Simulation summary

r2SCAN+rVV10 predicts that CuK₄CsSb₂ (R-3m) has an electrons per atom (filled shells, Cs 5p) of 6.0, a band centre from the valence band top (filled shells, Cs 5p) of -10.12 eV, an electrons per atom (filled shells, K 3p) of 6.0, a band centre from the valence band top (filled shells, K 3p) of -15.08 eV, an electrons per atom (filled shells, Cu 3d) of 9.8 and a band centre from the valence band top (filled shells, Cu 3d) of -1.99 eV.
r2SCAN meta-GGA predicts that Ag₇Mg₁₂Ba₂ (P-6) has an electrons per atom (filled shells, Ba 5p) of 6.0, a band centre from the Fermi level (filled shells, Ba 5p) of -13.95 eV, an electrons per atom (filled shells, Ag 4d) of 9.9 and a band centre from the Fermi level (filled shells, Ag 4d) of -5.23 eV.
r2SCAN meta-GGA gives CuP₂S₆ (C2/c) an electrons per atom (filled shells, Cu 3d) of 9.6, a band centre from the Fermi level (filled shells, Cu 3d) of -2.04 eV, an electrons per atom (filled shells, P 3p) of 2.8, an electrons per atom (filled shells, S 3p) of 4.5 and a band centre from the Fermi level (filled shells, S 3p) of -2.93 eV.
r2SCAN meta-GGA predicts that TiAgAu2 (P4/mmm) has an electrons per atom (filled shells, Ti 3d) of 2.9, a band centre from the Fermi level (filled shells, Ti 3d) of -2.01 eV, an electrons per atom (filled shells, Ag 4d) of 9.9, a band centre from the Fermi level (filled shells, Ag 4d) of -4.56 eV, an electrons per atom (filled shells, Au 5d) of 9.7 and a band centre from the Fermi level (filled shells, Au 5d) of -4.94 eV.
r2SCAN+rVV10 gives C28H24Cu2N6O12 (P-1) an electrons per atom (filled shells, N 2p) of 3.0, a band centre from the valence band top (filled shells, N 2p) of -5.87 eV, an electrons per atom (filled shells, H 1s) of 0.6, a band centre from the valence band top (filled shells, H 1s) of -6.08 eV, an electrons per atom (filled shells, Cu 3d) of 9.2 and a band centre from the valence band top (filled shells, Cu 3d) of -2.01 eV.
r2SCAN+U predicts that VLi₂O₂F₂ (Cm) has an electrons per atom (filled shells, V 3d) of 3.0, a band centre from the valence band top (filled shells, V 3d) of -3.77 eV, an electrons per atom (filled shells, O 2p) of 4.9, a band centre from the valence band top (filled shells, O 2p) of -3.94 eV, an electrons per atom (filled shells, F 2p) of 5.8 and a band centre from the valence band top (filled shells, F 2p) of -4.86 eV.
r2SCAN+rVV10 gives BiBa₅SbO₂ (P4/mmm) an electrons per atom (filled shells, Ba 5p) of 5.9, a band centre from the valence band top (filled shells, Ba 5p) of -13.21 eV, an electrons per atom (filled shells, Bi 6s) of 1.8, a band centre from the valence band top (filled shells, Bi 6s) of -9.43 eV, an electrons per atom (filled shells, Bi 6p) of 4.8 and a band centre from the valence band top (filled shells, Bi 6p) of -0.92 eV.
r2SCAN+U predicts that CrAg₃Cl₂F₆ (C2/m) has an electrons per atom (filled shells, F 2p) of 5.6 and a band centre from the Fermi level (filled shells, F 2p) of -3.84 eV.